Computed values

A pair made of an oxygen vacancy and hydrogen in an interstitial position (V_O–Hᵢ) in zirconium orthosilicate (space group I4₁/amd, No. 141) (charge 0, spin 1/2, about Cs symmetry, nucleus: Zr with 7 O at 2.14 to 2.29 Å, with the most spin) was studied in r²SCAN on HSE06 geometries (remark: this charge is never the stable one), where its net spin on the atom (in its Voronoi cell) equals 0.432 electrons.
Substitutional mercury (Hg_Ge) in diamond-cubic germanium (at the measured lattice, charge -1, spin 1/2, about Cs symmetry, nucleus: Ge with 4 Ge at 2.43 to 2.46 Å, 6.26 Å from the atom with the most spin) was studied in HSE06 (remark: probably depends on the cell's size; sensitive to the k-mesh), where its net spin on the atom (in its Voronoi cell) equals 0.016 electrons, its net s spin on the atom (in its PAW sphere) equals 0.001 electrons and its net p spin on the atom (in its PAW sphere) equals 0.010 electrons.